AM05 run on BaSrAl4O8 [P1] (remark: doubtful: the cell and its end members may not have kept one structure) finished: mixing energy relative to SrAl2O4 and BaAl2O4 in the C2 structure = 6.488 meV per atom